Calculated properties

YNi5Sn2 (space group Immm) was studied in r²SCAN, where its D(EF) equals 0.81 per eV per atom.